Computed values

Within r²SCAN, a neutral Hf vacancy (11-fold site) in Hf6NbSn2 [P31m] (27-atom cell) is found to have a density of states within about 0.4 eV of the Fermi level of 0.714 states/eV per atom.
potassium silver carbonate (KAgCO3) [Ibca, No. 73] was studied in vdW-DF3-opt1, where its calculated widest gap near the Fermi level equals 2.312 eV and its calculated gap between filled and empty levels equals 2.312 eV.
Ti9NbZn2 [P4/mmm] was studied in AM05, where its density of states within about 0.4 eV of the Fermi level equals 1.352 states/eV per atom.
The Zr_Np defect in In3 Np1 [Pm-3m, No. 221] (1 out of 8) was studied in GGA-PBEsol (remark: doubtful: the moment doesn't fit the electron count, so bands are partly filled on this k-mesh), where its net spin moment of the cell equals 4.685 μB and its largest spin moment on one atom equals 3.981 μB.